{"formula": "Y2NiIrIn4", "sg": "Amm2", "xc": "r2SCAN", "E_form [eV atom⁻¹]": -0.60}
{"formula": "ZrCo2SiC", "sg": "Cmcm, no. 63", "xc": "r2SCAN", "E_form [eV atom⁻¹]": -0.55}
{"formula": "TaNbMo2", "sg": "F-43m", "xc": "r2SCAN", "E_form [eV atom⁻¹]": -0.09}
{"formula": "MnSb2O6 (manganese antimonate)", "sg": "P4_2/mnm, no. 136", "xc": "r2SCAN+U", "E_form [eV atom⁻¹]": -1.78}
{"formula": "MnIn2CrO6", "sg": "P1, no. 1", "xc": "r2SCAN+U", "E_form [eV atom⁻¹]": -2.01}
{"formula": "CoSb2Se4", "sg": "C2/m", "xc": "r2SCAN+rVV10", "E_form [eV atom⁻¹]": -0.26}
{"formula": "Sc4AsTe3", "sg": "I4/mmm, no. 139", "xc": "r2SCAN", "E_form [eV atom⁻¹]": -1.36}
{"formula": "TlSnCl3", "sg": "R-3", "xc": "r2SCAN+rVV10", "E_form [eV atom⁻¹]": -1.20}